HSE06 on r2SCAN geometries predicts that an In atom (bonded to 5 O; 3.09 Å from the defect) at interstitial H (charge -1; as a hydroxyl; nearest metals In at 2.5 Å, In at 2.7 Å, Zn at 2.8 Å, In at 2.8 Å and In at 3.1 Å) in amorphous InGaZnO4 of low density (5.24 g/cm³) (remark: such values missed their lab check, which had only other elements; a learned potential made the glass; metals trap two of the electrons, and in HSE06 such forms are almost never as stable as charge +1; includes a lasting rearrangement of the glass) has a C_Q (e²qQ/h) of ¹¹⁵In of 227 MHz.